DFT results

* Rb2NaNp3S8 [Pc, no. 7]: r2SCAN+rVV10 absolute local spin moment on S including SOC 0.10 μB, total spin magnetization with SOC 7.64 μB per formula unit
* Rb6Au2OCl2 [C2/m, no. 12]: r2SCAN+rVV10 EFG tensor eigenvalue V_zz for O 0.54 ×10²¹ V/m², EFG asymmetry (O) 0.54, magnitude of e²qQ/h at the O site 0.332 MHz, position of the highest-frequency peak in the oxygen NQR spectrum 0.095 MHz, EFG tensor eigenvalue V_zz for Cl 0.52 ×10²¹ V/m², EFG asymmetry (Cl) 0.19
* Cs3CuCl5 [Ibam, no. 72]: r2SCAN+rVV10 m_e*[001] 39 m_0
* RbTaB2O6 [Pmn21]: r2SCAN linear pressure coefficient of E_g 38.6 meV/GPa, computed volume deformation potential of the band gap a_V -2.05 eV, computed a_V (lowest direct gap) -1.88 eV, inverse volume compressibility 53.2 GPa
* ScTaIr2 [Pm]: r2SCAN Bader volume averaged over Sc sites 9.4 Å3, Bader volume averaged over Ta sites 13.3 Å3, Bader volume averaged over Ir sites 21.5 Å3
* La3YCo [C2/m, no. 12]: r2SCAN Bader volume averaged over La sites 34.9 Å3, Bader volume averaged over Y sites 29.7 Å3, Bader volume averaged over Co sites 25.1 Å3
* Sr2BeO3 [Cmce, no. 64]: HSE06 computed electronic band gap 5.50 eV
* ScNi3CuB [P6/mmm]: r2SCAN volume 11.7 Å^3/atom
* KSnPS4 [P2_1/c, no. 14]: r2SCAN splitting of the top two valence bands 0.00 eV
* Nb2Ge [Pnma]: r2SCAN average interband ε₂ between 800 and 2500 nm 41
* NaRuO(AsO4) [C2/c, no. 15]: r2SCAN average electron effective mass 0.92 m_0
* Mg5Pt2AgIn2 [P4/mbm]: r2SCAN unscreened Drude ħω_p 5.15 eV, smallest eigenvalue of the unscreened plasma frequency tensor 4.40 eV, lowest bulk plasmon energy 11.28 eV, localised surface plasmon Q factor (−ε_1/ε_2) for 633 nm light 1.6, fraction of incident sunlight absorbed by an opaque specimen 19 %, daylight transmittance of a 10 nm film 27 %
* FeNi6Ge [P4/mmm]: HSE06 computed electronic band gap 0.00 eV
* K3PrTb2Se6 [C2/m, no. 12]: HSE06 (remark: 4f levels left out) computed electronic band gap 2.66 eV
* Nb4Cr2Si5 [Ibam, no. 72]: r2SCAN stiffness coefficient c11 322 GPa, stiffness coefficient c12 125 GPa, stiffness coefficient c13 76.3 GPa, stiffness coefficient c22 366 GPa, stiffness coefficient c23 64.3 GPa, stiffness coefficient c33 342 GPa
* GdYBr3 [C2/m]: r2SCAN+rVV10 average spin moment m_s per Gd site including the moments it induces 7 μB
* MnNiRuSi [F-43m, no. 216]: r2SCAN reflection dip wavelength λ_dip 400 nm, reflectance at the dip 42 %
* Ba3LaAl8 [R3m]: r2SCAN reflection dip wavelength λ_dip 570 nm, reflectance at the dip 56 %
* Cr3Sb(PO4)4 [Pm]: r2SCAN+U energy above the hull (EAH) 91 meV per atom, crystallographic density D_x 3.96 g cm⁻³, formation energy with SOC -2.290 eV per atom
* tin(IV) fluoride [Cmmm, no. 65], recoil-free γ-ray resonance absorption by tin-119: r2SCAN+rVV10 Sn Mössbauer shift δ (w.r.t. CaSnO3 or SnO2) -0.10 mm/s, Sn quadrupole splitting 2.17 mm/s, EFG tensor eigenvalue V_zz for Sn -23.3 ×10²¹ V/m², EFG asymmetry (Sn) 0.89
* Li2MnSiS4 [Pna2_1, no. 33]: r2SCAN shortest Si–S bond length 2.13 Å, shortest Li–S bond length 2.40 Å, shortest Mn–S bond length 2.40 Å
* MnPtCl6 [C2]: r2SCAN+U+rVV10 in-plane conduction-band effective mass 3.8 m_0, electron DOS effective mass 3.2 m_0, effective density of states in the conduction band at 300 K 1.4e+20 cm^-3, energy distance to the next-lowest conduction band with the same spin orientation 0.16 eV, ΔE from CBM to opposite-spin CBM 0.02 eV, hole effective mass m_p* 3.0 m_0
* MgGaTiO4 [P4_122, no. 91]: r2SCAN+U average electron effective mass 4.80 m_0
* Sr4Rh2HfO9 [P321, no. 150]: r2SCAN with spin–orbit coupling SOC-induced valence-band spin splitting 0.00 meV, SOC-induced conduction-band spin splitting 2 meV
* RbAgAu2S2 [C2/m, no. 12]: r2SCAN with spin–orbit coupling SOC-induced valence-band spin splitting 0.00 meV, VB spin-splitting coefficient α 0.00 eV Å, SOC-induced conduction-band spin splitting 0.00 meV, spin-splitting strength α in the conduction band 0.00 eV Å
* Ba2CaBiO5 [Cmc2_1, no. 36]: r2SCAN lightness (L*) 41, redness (a*) -3, CIELAB yellow-blue coordinate b* -3, metric chroma C*_ab 4
* BiFeSc2O6 [R3, no. 146]: r2SCAN+U average spin moment m_s per Fe site including the moments it induces 5 μB
* Mn2WAl [Fm-3m, no. 225]: r2SCAN with spin–orbit coupling spin magnetization μ₀M 1.07 T
* lithium cobalt phosphate [Pnma, no. 62]: r2SCAN+U electron DOS effective mass 15 m_0, effective density of states in the conduction band at 300 K 1.5e+21 cm^-3, energy distance to the next-lowest conduction band with the same spin orientation 0.00 eV, hole effective mass m_p* 3.8 m_0, effective hole mass for density of states calculations 4.5 m_0, valence-band effective DOS at 300 K 2.4e+20 cm^-3
* YZrRu6B4 [Pmmm, no. 47]: r2SCAN Zr magnetic moment 0.14 μB
* CaYIr [F-43m]: r2SCAN Bader volume averaged over Ca sites 14.7 Å3, Bader volume averaged over Y sites 19.3 Å3, Bader volume averaged over Ir sites 44.1 Å3
* Na2AgUSe4 [P2/m]: r2SCAN+rVV10 N(E_F) 0.45 per eV per atom